DFT-PBEsol run on perovskite GdScO3, (001) film at 0% biaxial strain, space group Pnma (remark: not checked against measurements; functionals give different space groups; 4f levels left out) finished: calculated E_g = 4.48 eV
a collision-limit estimate on ωB97M-V//PBE0-D3(BJ) run on gas-phase reaction Cu(OH) → Cu + OH (remark: not checked against measurements) finished: upper-bound log10 k(p→∞) at 200 °C, with k in s⁻¹ = -19.0, upper-bound log10 k(p→∞) at 300 °C, with k in s⁻¹ = -12.9, upper-bound log10 k(p→∞) at 400 °C, with k in s⁻¹ = -8.7
r2SCAN+rVV10 run on tetragonal (P42/nmc) Hf0.5Zr0.5O2 with Ti on 6.25% of the cation sites, clamped to the polar phase's (111) plane at -2% biaxial strain, in its own lowest orientation, one quasi-random Hf15Zr15Ti2O64 cell (remark: this method missed its lab check; the tetragonal cell is distorted, and is tetragonal only on average) finished: mean strain-clamped static permittivity, electronic plus ionic = 25.8, clamped out-of-plane static dielectric constant, with the fourfold axis tilted about 55° from the normal = 23.3, lowest eigenvalue of the clamped static dielectric tensor = 17.9, intermediate principal value of the clamped static dielectric tensor = 25.4, highest principal component of the static clamped-strain permittivity = 34.1
HSE06-D3//r2SCAN+rVV10 run on Zr(NMe2)4 adsorbed on Ge(100)-(2×1), with one H on each dimer atom, coverage 0.78 per nm², intact (remark: not checked against measurements) finished: adsorption energy, negative when adsorption is favourable = -0.86 eV
rev-vdW-DF2 run on PH3 adsorbed on Ru(0001) precovered with 1 ML H in fcc hollows, coverage 0.99 per nm², intact (remark: not checked against measurements) finished: adsorption energy, negative when adsorption is favourable = -0.52 eV
RPA@PBEsol//r2SCAN+rVV10 run on SiCl4 adsorbed on an amorphous HfO2 surface carrying 6.7 F per nm², coverage 0.84 per nm², intact (remark: not checked against measurements; one small patch, and a learned potential made the glass; the surface is metastable, as it has a lower form; at best metastable, as a reacted form is lower in r2SCAN+rVV10) finished: adsorption energy, negative when adsorption is favourable = -0.58 eV
r2SCAN+rVV10 run on AlMe2Cl adsorbed on bare anatase TiO2(001), coverage 0.78 per nm², intact (remark: not checked against measurements; the real surface's reconstruction is left out; counts from the monomer, though the vapour can be largely dimers; at best metastable, as a reacted form is lower in r2SCAN+rVV10) finished: adsorption energy, negative when adsorption is favourable = -3.19 eV
r2SCAN+rVV10//rev-vdW-DF2 run on Al(CH3)3Cl(a) + MoCl3(a) → Al(CH3)2Cl(a) + Mo(CH3)Cl3(a) on a Mo(110) surface (remark: this method puts whole depositions too far uphill; a pose with a barely broken bond is lower; a bond is so stretched that an adsorbate may be little more than its pieces) finished: ΔE of reaction with adsorbates at infinite separation = -1.63 eV